DFT results

Calculations on scandium pyrogermanate (Sc2Ge2O7) (space group No. 122) with r2SCAN meta-GGA yield a volume of 10.1 Å³/atom.
Calculations on BiAcTe (space group No. 139) with r2SCAN meta-GGA yield a share of sunlight that a flat surface absorbs of 52 %, a plasmonic quality −ε1/ε2 at 633 nm of 0.00, a reflectance at 633 nm of 34 % and a transmittance of daylight through a film 10 nm thick of 71 %.
With r²SCAN+rVV10, from the optical spectrum, we obtain for AuPtCs2 (space group No. 164) a plasma energy of the free electrons of 3.59 eV.
Calculations on Sb2Se2S (space group No. 166) with r²SCAN, of the electrons alone, at long wavelengths yield a refractive index of 4.188 and a birefringence of 1.440.